Simulation summary

[r2SCAN] LaRu2In2B in P4/mmm: CIE 1976 lightness = 71, CIE 1976 a* coordinate = 2, yellowness (b*) = -3, C*ab = 4